1. HfZrO4 in Pc, C on O's site next to interstitial H, on the O site with 2 Hf + 1 Zr neighbours at a mean 2.11 Å, net spin 1 μB at charge +2 and 0 μB at charge +1, in a metastable form at charge +1: DD-r2SCAN (remark: it has rearranged away from the named sites; one charge is never the lowest (negative U); the host also self-traps holes; such barriers missed their lab check, and real ones can be far lower) ΔEb for hole capture, q = +1 (classical, from potential energy curves along the configuration coordinate) 0.66 eV, ΔEb for h⁺ capture (Marcus), initial charge state +1 0.60 eV
2. amorphous HfO2 on amorphous Al2O3, O atom (bonded to 1 H at 1.01 Å, 1 Al at 1.84 Å and 1 Hf at 2.09 Å; bonded to the added H; 0.4 Å into the amorphous HfO2 from the interface) at interstitial H (charge +1; 0.6 Å into the amorphous HfO2 from the interface) in a stack: PBEsol ΔSCF on HSE06 geometries (remark: atoms' shifts narrowly missed their lab check; one small model of the interface; includes a wider rearrangement of the stack) ΔBE (O 1s, same atom, with defect minus without) 1.78 eV, initial-state component of the O 1s CLS vs. the same atom in the defect-free cell 1.10 eV, ΔEB^final(O 1s), screening term only, vs. the same atom without the defect 0.68 eV
3. clean InSb(110), reaction AsH2C(CH3)3(g) → AsHC(CH3)3* + H* (dissociative adsorption; AsHC(CH3)3 goes to the In atom and H to the Sb atom) at two bonded surface atoms (bare In and bare Sb), 1.80 nm² cell: transition-state theory on ωB97M-V//r2SCAN+rVV10 (remark: r2SCAN+rVV10 missed its lab check on barriers) log10 k_ads→TS (k in s⁻¹) at 300 °C -1.2, log10 k_ads→TS (k in s⁻¹) at 400 °C 0.9, log10 k_ads→TS (k in s⁻¹) at 500 °C 2.5
4. Si–Si bond rupture in aqueous medium with HF as the etching species (silicon represented by the cluster Si(OH)3–SiH(SiH3)2), 3 further explicit waters, etchant at 1 mol/L, associative path: ωB97M-V/SMD//B3LYP-D4 (remark: this method missed its lab check) Gibbs free energy of the reactant complex relative to the separated reactants at 25 °C 19.6 kJ/mol, Gibbs energy of activation Δ‡G for TS1 measured from the isolated reactants (formation of the Si-F bond, 25 °C) 49.7 kJ/mol, free-energy difference at 25 °C (first intermediate, an adduct, minus separated reactants) 36.7 kJ/mol, G(TS2) − G(separated reactants) for the Si–Si bond-breaking step at 25 °C 60.9 kJ/mol, ΔG(IM2) relative to isolated reactants (bond cleaved, new group on central atom, T = 25 °C) 37.5 kJ/mol, Gibbs energy ΔG of the post-reactive complex relative to the reactants at infinite separation (25 °C) -105.4 kJ/mol
5. α-cristobalite SiO2(101) with 4.9 Si–H per nm², recoil ejection of Si from the surface, kick along the outward normal to the Si atom, which has 4 Si-O bonds to the surface and lies 2.36 Å below the highest atom, 1.63 nm² cell at 0 K, one trajectory after a recoil of 30.41 eV, the departing fragment being the kicked atoms with any ligands that hung on them, less any that have broken away: r2SCAN molecular dynamics E_kin,n of the outgoing fragment at 37.11 fs 4.46 eV, E_kin,n of the outgoing fragment at 46.88 fs 2.55 eV, E_kin,n of the outgoing fragment at 60.88 fs 0.89 eV, E_kin,n of the outgoing fragment at 97.14 fs 0.38 eV, E_kin,n of the outgoing fragment at 127.14 fs 0.69 eV
6. thermal ALD of TiSi2 on Si/Ti-terminated C54-TiSi2(131) (axes a < b < c) from Ti(N(CH3)2)2Cl2, then SiHCl3, then H2, doses: 10 Pa for 2 s then 100 Pa for 10 s then 100 Pa for 10 s, with 5 s purges: a mean-field microkinetic model on optB88-vdW//rev-vdW-DF2 (worse than guessing on published processes) (remark: this model missed its lab check; growth from the precursor alone may be false; the model has no sink for the precursor's carbon, so any that stays limits growth; some by-products' volatility is assumed; saturation is unsure, as dense layers rebuild the surface; etching, with solid Si3N4 favoured; that may be false, as this functional puts deposition too far uphill; the amount may depend on the film's assumed reach; etching may be this functional's error) net GPC (Si, 400 °C) -10 atoms/nm², net GPC (Ti, 400 °C) -5.0 atoms/nm²
7. (2×1)-reconstructed Ge(100) surface with each dimer atom capped by a single I, etch step (*Ge)2(*GeI)GeI + H2O(g) → (*Ge)2(*GeI)Ge(OH) + HI(g) (H2O replacing I), 1.28 nm² cell: HSE06-D3(BJ)//r2SCAN+rVV10 (remark: r2SCAN+rVV10 missed its lab check on barriers) energy barrier from the adsorbed reactants to the transition state 1.23 eV, E(TS) − E(separated reactants) 0.93 eV, activation energy of the reverse reaction starting from the adsorbed products 0.41 eV, max(E_later − E_earlier) over all pairs of states on the reaction pathway, desorption included 1.24 eV
8. fluorinated β-Ga2O3 (010) surface with an F coverage of 11.6 nm⁻², ligand transfer F* + AlCl3 → Cl* + AlFCl2, which hands Cl to a top Ga atom (originally bonded to 3 F and 2 O), 1.37 nm² cell: rev-vdW-DF2//r2SCAN+rVV10 (remark: not checked against measurements; the surface is metastable, as it has a lower form) E(most strongly bound state found) − E(separated reactants) -2.75 eV, ΔE from the most strongly bound state found to the isolated products 2.13 eV
9. missing O atom with H added, near the boundary of amorphous La2O3 on amorphous SiO2, 6.0 Å into the amorphous SiO2 from interface 1: HSE (remark: one site in one model; includes a wider rearrangement of the stack; this method missed its lab check) +1/0 CTL referenced to the VBM of amorphous La2O3 2.68 eV, 0/-1 CTL referenced to the VBM of amorphous La2O3 3.43 eV
10. Ni, Zn–vacancy pair (Zn_Ni–V_Ni), in the lowest form on its migration path: GGA-PBEsol local magnetic moment on the solute atom -0.1 μB, difference in total spin moment between the defective and perfect supercells, M(defect) − M(perfect) -2.1 μB
11. amorphous Si3N4 with 4.3 F and 4.3 NH per nm², etch step (*N)2(*NH)SiF + H2O(g) → (*N)(*NH)SiF(OH) + *NH (H2O breaking the Si-N back bond (to *N)), at the Si that starts bonded to F at 1.59, N at 1.69, N at 1.80 and N at 1.84 Å, whose 1.84 Å bond breaks, 1.16 nm² cell: r2SCAN+rVV10 (remark: one patch of a glass that a learned potential made; one site of one small amorphous model; the surface is metastable, as it has a lower form) Si-O distance at the transition state (a bond that the reaction forms) 1.99 Å, N-H distance at the transition state (a bond that the reaction forms) 2.27 Å, scissile O–H bond length in the transition structure 0.98 angstrom, scissile Si–N bond length in the transition structure 2.10 angstrom
12. Si(100)-(2×1), with one Cl on each dimer atom, C atom (in CH3Zn; bonded to 3 H and Zn) of reacted ZnMe2 (split into CH3ClZn (with Cl from the slab, with no bond to the surface) and CH3 (on Si)), coverage 0.85 per nm²: r2SCAN+rVV10 (remark: other products may be lower) bond distance R(C–H) 1.09 angstrom, bond distance R(C–Zn) 1.90 angstrom, vertical position with respect to the top non-H surface atom prior to adsorption 2.6 angstrom
13. gas-phase protolysis MoH2(EtCp)2 + HI → MoH2(EtCp)I + EtCpH, EtCpH: 1-ethylcyclopentadiene: ωB97X-D3(BJ) S(products) − S(reactants) at 298 K and 1 bar 63.9 J/(mol K), ΔZPVE from reactants to products 6.2 kJ/mol
14. hexagonal La2O3 in P-3m1, N on O's site next to a vacancy of La, charge +4, at a 4-fold site of O, C1 symmetry, local vibrational mode: the 2nd highest of 6: r²SCAN (remark: its lab check passed, but had no case like this) harmonic frequency 1332 cm^-1, ν̃_harm (¹⁴N → ¹⁵N at the defect's N) 1301 cm^-1
15. C in Fd-3m, Be on C's site next to Be on C's site, charge +1, spin 1/2, about Cs symmetry, nucleus: C with 3 C at 1.51 to 1.52 Å and 1 Be at 1.80 Å, with the most spin: PBEsol on HSE06 geometries A_iso(¹³C) 60.5 MHz, dipolar ¹³C hyperfine coupling constant T (A∥ = a_iso + 2T) 28.0 MHz, Voronoi atomic spin population ρ 0.235 electrons
16. thermal (non-plasma) ALD of ZrAl3 on Al-terminated ZrAl3(110) with the D0₂₃ structure, using ZrCl4, AlI3 and H2 in sequence, doses: 10 Pa for 2 s then 100 Pa for 10 s then 100 Pa for 10 s, with 5 s purges: a mean-field microkinetic model on optB88-vdW//rev-vdW-DF2 (worse than guessing on published processes) (remark: this model missed its lab check; saturation is unsure, as dense layers rebuild the surface; no growth of ZrAl3; that may be false, as this functional puts deposition too far uphill) net GPC (Al, 200 °C) 0.00 atoms/nm², net GPC (Zr, 200 °C) 0.00 atoms/nm²
17. GaN, Ca–Li defect pair (Ca_Ga–Li_i), charge +1, spin 1/2, about Cs symmetry, nucleus: Ga with 4 N at 1.91 to 2.00 Å, 2.0 Å from the atom with the most spin: r2SCAN on HSE06 geometries (remark: the isotropic part lacks core polarization; in a test radical the isotropic part was over 25% off the all-electron value) ⁶⁹Ga isotropic hyperfine coupling -68.2 MHz, ⁶⁹Ga anisotropic hyperfine parameter b (A∥ = a + 2b) -2.58 MHz
18. interstitial O near the Si(001)/Si2N2O interface, 0.6 Å into the Si from interface 2, bonded to 2 Si at charge 0, bonded to 2 Si at charge -2: r²SCAN (remark: one site in one model; its rebonding leaves an atom further out short of a bond; the defect moves or rebonds away from this site; the same calculation in HSE06 missed its lab check) disproportionation energy U_eff for 2 D^q → D^(q+1) + D^(q−1), q = -1 -4.15 eV
19. ZrO2:(V,N) in the polar Pca2₁ phase, 3.12% cation-site V and 1.56% anion-site N, stress-free, one quasi-random Zr31VO63N cell: HSE06 on r2SCAN+rVV10 geometries (remark: not checked against measurements) theoretical E_gap (counting any defect levels) 3.8 eV
20. clean (111) surface of iridium, loss peak (mostly the C-H stretch of CH3 bonded to N; the 2nd highest in wavenumber of 3 such) in the infrared difference spectrum (after less before, reacting groups only, field normal to the surface, 20 cm-1 line width) of the step NMe2* + H* → HNMe2 (earlier: HNMe2 dissociates at a bond to H), 1.0 nm² cell: r2SCAN+rVV10 (remark: such values missed their lab check in r2SCAN+rVV10; the product may have lower forms) harmonic vibrational frequency 2864 cm^-1
21. single W adatom on the W/Ru(0001) surface alloy with 25% W in the top layer: transition-state theory on RPBE with r2SCAN+rVV10's prefactor (remark: not checked against measurements; the added element's arrangement is assumed) per-path rate constant for hopping in the lowest-barrier direction at 25 °C 6.5e-05 s⁻¹, per-path rate constant for hopping in the lowest-barrier direction at 100 °C 0.14 s⁻¹, per-path rate constant for hopping in the lowest-barrier direction at 250 °C 900 s⁻¹, per-path rate constant for hopping in the lowest-barrier direction at 400 °C 120000 s⁻¹
22. Ir in place of one Mo atom 1.2 Å below the Si-terminated hexagonal MoSi2(10-11) surface: BEEF-vdW on rescaled rev-vdW-DF2 geometries (remark: the same calculation in rev-vdW-DF2 missed its lab check on pure metals) E_sub (Ir replacing Mo, solid Ir and Mo as references) -0.30 eV, energy of segregation from the corresponding site 4.6 Å deep to this site (negative if favorable) -0.93 eV
23. the reaction CH3C(CH2)O* → CH2C(CH2)O* + H* on Pt(111): harmonic transition-state theory on r2SCAN+rVV10//rev-vdW-DF2 (remark: the same calculation in rev-vdW-DF2 missed its lab check on barriers) log10 of the forward rate constant in s⁻¹ at 200 °C 7.0, log10 of the forward rate constant in s⁻¹ at 300 °C 7.9, log10 of the forward rate constant in s⁻¹ at 400 °C 8.5, log10(k_rev/s⁻¹) at 300 °C, per site at unit coverages 3.9
24. amorphous In-Ga-O with In:Ga = 1:1, O atom (of a hydroxyl; neighbours Ga at 1.94 Å (which has 6 O), In at 2.09 Å (4 O); H at 1.002 Å; 1.0 Å from the defect) at interstitial H (charge -1; as a hydroxyl; nearest metals Ga at 2.3 Å, In at 2.6 Å, In at 2.7 Å, Ga at 2.7 Å and Ga at 2.7 Å): LAK on r2SCAN geometries (remark: such values missed their lab check; a learned potential made the glass; metals trap two of the electrons, and in HSE06 such forms are almost never as stable as charge +1; includes a lasting rearrangement of the glass) ¹⁷O quadrupole coupling constant (C_Q) 6.64 MHz, ηQ 0.23